Within DFT-r2SCAN, orthorhombic LaY3V4O16 in C222 is found to have an elastic constant C11 of 310 GPa, an elastic constant C12 of 84.3 GPa, an elastic constant C13 of 85.5 GPa, an elastic constant C22 of 153 GPa, an elastic constant C23 of 127 GPa and an elastic constant C33 of 157 GPa.

Within DFT-r2SCAN, PtBe5 in F-43m is found to have an elastic constant C11 of 418 GPa, an elastic constant C12 of 52.1 GPa and an elastic constant C44 of 170 GPa.